Simulation summary

Task: estimate the rev-vdW-DF2 result for the band of the symmetric Mo-F stretch of F bonded to three Mo (one mode per cell) at the reacting site after the step WF6 → WF5* + F* on bare Mo(110) (1.1 nm² cell) (remark: not checked against measurements; the product may have lower forms).
Answer: per-cell infrared absorption intensity for light polarized normal to the surface 1.9 km/mol

Q: What does PBEsol give for the band of the umbrella of CH3 bonded to Si (3 modes per cell) at the reacting site before the step O-SiMe3* + ZrCl4 → O-ZrCl3* + SiMe3Cl (earlier: SiMe3(NMe2) binds at O-H and loses NMe2 as HNMe2) on α-cristobalite SiO2(101) with 4.9 single silanols per nm² (1.6 nm² cell) (remark: not checked against measurements; rough, from few k-points)?
A: The IR intensity per cell summed over both in-plane directions is 99 km/mol.

Q: What does PBEsol give for the band of the bend of SiH bonded to two Ge and Si (the lower in wavenumber of 2 such; one mode per cell) at the reacting site after the step SiH2* → SiH* + H* (bridging neighbouring atoms of two dimers in one row (Ge and Ge)) on 2×1 Si(001) surface (clean except at the reaction site) (A_cell = 2.4 nm²) (remark: not checked against measurements; the product may have lower forms; rough, from few k-points)?
A: The IR intensity per cell summed over both in-plane directions is 2.8 km/mol.

Q: What does r2SCAN+rVV10 give for the band of the rock of CH3 bonded to three Ru (the higher in wavenumber of 2 such; one mode per cell) at the reacting site after the step GaMe3 → GaMe2* + Me* on Ru(0001) with no preadsorbed species (A_cell = 1.0 nm²) (remark: not checked against measurements; the product may have lower forms)?
A: The per-cell infrared absorption intensity for light polarized normal to the surface is 0.0 km/mol.

Task: estimate the r2SCAN+rVV10 result for the band of the Hf-O stretch of O bonded to two Hf (mixed with the antisymmetric Hf-O stretch of O bonded to four Hf; one mode per cell) at the reacting site after the step O-H* + Hf(OMe)4 → O-Hf(OMe)3* + MeOH on hydroxylated (-111)-oriented monoclinic HfO2 surface with 2.3 × 10¹⁴ terminal and 2.3 × 10¹⁴ bridging OH per cm² (A_cell = 1.3 nm²) (remark: not checked against measurements; the product may have lower forms).
Answer: per-cell infrared absorption intensity for light polarized normal to the surface 32 km/mol

Q: What does PBEsol give for the band of the Ge-H stretch of GeH bonded to three Ge (one mode per cell) at the reacting site after the step S-H* + MoO2Cl2 → S-MoO2Cl* + HCl on Ge(100)-(2×1):H,SH (one of each per dimer, SH at the same end of every dimer in a row) (A_cell = 1.3 nm²) (remark: not checked against measurements; the product may have lower forms; rough, from few k-points)?
A: The IR intensity per cell summed over both in-plane directions is 86 km/mol.

Task: estimate the PBEsol result for the band of the antisymmetric Sn-C stretch of CH3 bonded to Sn (2 modes per cell) at the reacting site before the step O-SnMe3* + H2O → O-SnMe2(OH)* + CH4 (earlier: SnMe4 binds at O-H and loses Me as CH4) on amorphous InGaZnO4 slab bearing 6.9 OH per square nanometer of surface (A_cell = 1.2 nm²) (remark: not checked against measurements; one small patch, and a learned potential made the glass; rough, from few k-points).
Answer: IR intensity per cell summed over both in-plane directions 120 km/mol

Q: What does PBEsol give for the band of the wag of NH2 bonded to Si (one mode per cell) at the reacting site after the step N-H* + SiMe3(NMe2) → N-SiMe3* + HNMe2 on β-Si3N4(10-10) with 4.5 NH2 and 4.5 NH per nm² (1.3 nm² cell) (remark: not checked against measurements; the product may have lower forms; less sure, as it couples to atoms that were held)?
A: The per-cell infrared absorption intensity for light polarized normal to the surface is 31 km/mol.

Task: estimate the PBEsol result for the band of the antisymmetric deformation of CH3 bonded to Al (mixed with the antisymmetric deformation of CH3 bonded to Al and Rh; 3 modes per cell) at the reacting site after the step AlMe3 → AlMe2* + Me* on Rh(111) with no preadsorbed species (A_cell = 1.0 nm²) (remark: not checked against measurements; the product may have lower forms).
Answer: per-cell infrared absorption intensity for light polarized normal to the surface 0.1 km/mol

Q: What does rev-vdW-DF2 give for the band of the umbrella of CH3 bonded to C (mixed with the antisymmetric deformation of CH3 bonded to C; one mode per cell) at the reacting site after the step Pt(MeCp)Me3 → Pt(MeCp)Me2* + Me* on Ir(111) with no preadsorbed species (A_cell = 1.0 nm²) (remark: not checked against measurements; other bonds also changed, which the equation doesn't show; the product may have lower forms)?
A: The per-cell infrared absorption intensity for light polarized normal to the surface is 1.8 km/mol.

Q: What does PBEsol give for the band of the symmetric La-O stretch of OH bonded to Hf and two La (one mode per cell) at the reacting site after the step O-H* + O-HfCl3* → (O)2HfCl2* + HCl (earlier: HfCl4 binds at O-H and loses Cl as HCl) on hexagonal La2O3(0001) hydroxylated to 10.0 OH groups per nm² (A_cell = 1.2 nm²) (remark: not checked against measurements; one of several forms of this termination; the product may have lower forms; less sure, as it couples to atoms that were held; rough, from few k-points)?
A: The IR intensity per cell summed over both in-plane directions is 110 km/mol.